| compound | system | functional | remark | activation energy E<sub>a</sub> from the lowest-energy pre-reaction state at the bond [eV] |
|---|---|---|---|---|
| densified amorphous SiO2 | reaction Si-O + NH3 → Si-NH2 + H-O of one molecule with one Si-O bond, mean over 3 typical bonds | PBE0-D3(BJ) on r2SCAN+rVV10 geometries | barely checked against measurements; the glass is a bond-switching model; probably about 0.2 eV too low, to judge by coupled cluster on molecules; at some sites the attacked bond doesn't fully break; at some sites a higher saddle may lie on the way; at some sites it includes the molecule's move from another atom, where it may react more easily | 2.20 |